Computed values

We ran r²SCAN on wz-GaN with a cation-site Nd concentration of 4.17% (stress-free, one quasi-random Ga46Nd2N48 cell, single domain) (remark: not checked against measurements) and found that its piezoelectric tensor element e33 is 0.78 C/m2, its piezoelectric tensor element e31 is -0.42 C/m2, its piezoelectric tensor element e15 is -0.31 C/m2 and its effective thin-film piezoelectric coefficient e31,f is -0.63 C/m2.
We ran HSE06 on polar orthorhombic (Pca21) HfO2 with Y on 12.5% of the cation sites and compensating vacancies on 3.12% of the O sites (stress-free, one quasi-random Hf28Y4O62 cell, single domain, axis 1 the long one and 3 along the polarization as counted from fluorite) (remark: not checked against measurements) and found that its piezoelectric tensor element e33 is -0.58 C/m2, its piezoelectric tensor element e31 is -0.45 C/m2, its piezoelectric tensor element e32 is -0.96 C/m2, its piezoelectric tensor element e15 is 0.11 C/m2 and its piezoelectric tensor element e24 is 0.58 C/m2.
When polar ZrO₂ (Pca2_1, No. 29) with 12.5% overall cation-site Al occupancy built up by successively filling adjacent cation layers parallel to the bc plane and 3.12% of the O positions left empty to compensate (stress-free, Zr28Al4O62 cell, single domain, axis 1 the long one and 3 along the polarization as counted from fluorite) is calculated with PBEsol (remark: not checked against measurements; the polar phase is strongly distorted), the piezoelectric tensor element e33 is -1.60 C/m2, the piezoelectric tensor element e31 is 0.66 C/m2, the piezoelectric tensor element e32 is -2.75 C/m2, the piezoelectric tensor element e15 is 0.03 C/m2 and the piezoelectric tensor element e24 is 1.21 C/m2.
When vacancy-compensated Y-doped Pca2₁ Hf₀.₅Zr₀.₅O₂, Y on 12.5% of cation sites and vacancies on 3.12% of O sites (stress-free, one quasi-random Hf14Zr14Y4O62 cell, single domain, axis 1 the long one and 3 along the polarization as counted from fluorite) is calculated with r2SCAN+rVV10 (remark: not checked against measurements; functionals disagree widely), the piezoelectric tensor element e33 is -0.70 C/m2.
When wz-GaN with a cation-site Y concentration of 33.3% ((0001) film at 0% biaxial strain, one quasi-random Ga32Y16N48 cell, single domain) is calculated with LDA (remark: not checked against measurements), the piezoelectric tensor element e33 is 1.99 C/m2, the piezoelectric tensor element e31 is -0.73 C/m2, the piezoelectric tensor element e15 is -0.39 C/m2 and the effective thin-film piezoelectric coefficient e31,f is -1.87 C/m2.
When wurtzite Al0.67Sc0.33N with C on 4.17% of the anion sites and O on 4.17% of the anion sites (stress-free, one quasi-random Al32Sc16C2N44O2 cell, single domain) is calculated with LDA (remark: not checked against measurements), the piezoelectric tensor element e33 is 2.95 C/m2, the piezoelectric tensor element e31 is -0.83 C/m2, the piezoelectric tensor element e15 is -0.26 C/m2 and the effective thin-film piezoelectric coefficient e31,f is -2.96 C/m2.
When wz-GaN with a cation-site Er concentration of 33.3% (stress-free, one quasi-random Ga32Er16N48 cell, single domain) is calculated with LDA (remark: not checked against measurements), the piezoelectric tensor element e33 is 1.87 C/m2, the piezoelectric tensor element e31 is -0.64 C/m2, the piezoelectric tensor element e15 is -0.33 C/m2 and the effective thin-film piezoelectric coefficient e31,f is -1.70 C/m2.
We ran LDA on vacancy-compensated Eu-doped Pca2₁ HfO₂, Eu on 12.5% of cation sites and vacancies on 3.12% of O sites (stress-free, one quasi-random Hf28Eu4O62 cell, single domain, axis 1 the long one and 3 along the polarization as counted from fluorite) (remark: not checked against measurements) and found that its piezoelectric tensor element e33 is -0.92 C/m2, its piezoelectric tensor element e31 is 0.03 C/m2, its piezoelectric tensor element e32 is -1.01 C/m2, its piezoelectric tensor element e15 is 0.31 C/m2 and its piezoelectric tensor element e24 is 0.78 C/m2.
We ran r2SCAN+rVV10 on wz-Al₀.₇₅Sc₀.₂₅N with a cation-site B concentration of 8.33% ((0001) film at +3% biaxial strain, one quasi-random Al32Sc12B4N48 cell, single domain) (remark: not checked against measurements) and found that its piezoelectric tensor element e33 is 3.17 C/m2, its piezoelectric tensor element e31 is -0.49 C/m2, its piezoelectric tensor element e15 is -0.06 C/m2 and its effective thin-film piezoelectric coefficient e31,f is -2.55 C/m2.
When vacancy-compensated Gd-doped Pca2₁ ZrO₂, Gd on 6.25% of cation sites and vacancies on 1.56% of O sites ((111) film at -2% biaxial strain, one quasi-random Zr30Gd2O63 cell, single domain, axis 1 the long one and 3 along the polarization as counted from fluorite) is calculated with r2SCAN+rVV10 (remark: not checked against measurements; the polar phase is strongly distorted), the piezoelectric tensor element e33 is -0.01 C/m2, the piezoelectric tensor element e31 is 0.70 C/m2, the piezoelectric tensor element e32 is -0.76 C/m2, the piezoelectric tensor element e15 is 0.25 C/m2 and the piezoelectric tensor element e24 is 1.13 C/m2.
When polar orthorhombic (Pca21) Hf0.5Zr0.5O2 with Yb on 12.5% of the cation sites and compensating vacancies on 3.12% of the O sites (stress-free, one quasi-random Hf14Zr14Yb4O62 cell, single domain, axis 1 the long one and 3 along the polarization as counted from fluorite) is calculated with PBEsol (remark: not checked against measurements; functionals disagree widely), the piezoelectric tensor element e33 is -0.58 C/m2.
We ran HSE06 on wz-GaN with a cation-site In concentration of 50% (stress-free, one quasi-random Ga24In24N48 cell, single domain) (remark: not checked against measurements) and found that its piezoelectric tensor element e33 is 1.01 C/m2, its piezoelectric tensor element e31 is -0.49 C/m2, its piezoelectric tensor element e15 is -0.34 C/m2 and its effective thin-film piezoelectric coefficient e31,f is -0.81 C/m2.
We ran PBEsol on polar orthorhombic (Pca21) Hf0.5Zr0.5O2 with Ca on 3.12% of the cation sites and compensating vacancies on 1.56% of the O sites ((001) film at 0% biaxial strain, one quasi-random Zr16Hf15CaO63 cell, single domain, axis 1 the long one and 3 along the polarization as counted from fluorite) (remark: not checked against measurements) and found that its piezoelectric tensor element e33 is -1.28 C/m2, its piezoelectric tensor element e31 is -1.24 C/m2, its piezoelectric tensor element e32 is -1.52 C/m2, its piezoelectric tensor element e15 is -0.20 C/m2 and its piezoelectric tensor element e24 is 0.68 C/m2.
We ran r²SCAN on Nb/N co-substituted polar orthorhombic Hf₀.₅Zr₀.₅O₂, Nb at 6.25% of the cation sublattice and N at 3.12% of the anion sublattice (stress-free, one quasi-random Hf15Zr15Nb2O62N2 cell, single domain, axis 1 the long one and 3 along the polarization as counted from fluorite) (remark: not checked against measurements) and found that its piezoelectric tensor element e33 is -1.42 C/m2, its piezoelectric tensor element e31 is -2.35 C/m2, its piezoelectric tensor element e32 is -1.92 C/m2, its piezoelectric tensor element e15 is -0.41 C/m2 and its piezoelectric tensor element e24 is 0.78 C/m2.
When wz-GaN with a cation-site Sc concentration of 41.7% ((0001) film at +1% biaxial strain, one quasi-random Ga28Sc20N48 cell, single domain) is calculated with PBEsol (remark: not checked against measurements), the piezoelectric tensor element e33 is 2.41 C/m2, the piezoelectric tensor element e31 is -0.53 C/m2, the piezoelectric tensor element e15 is -0.18 C/m2 and the effective thin-film piezoelectric coefficient e31,f is -2.31 C/m2.
When wurtzite Al₀.₆₇Sc₀.₃₃N with Hf on 2.08% of the cation sites and C on 2.08% of the anion sites (stress-free, one quasi-random Al31Sc16HfCN47 cell, single domain) is calculated with r²SCAN (remark: not checked against measurements), the piezoelectric tensor element e33 is 2.63 C/m2, the piezoelectric tensor element e31 is -0.72 C/m2, the piezoelectric tensor element e15 is -0.20 C/m2 and the effective thin-film piezoelectric coefficient e31,f is -2.44 C/m2.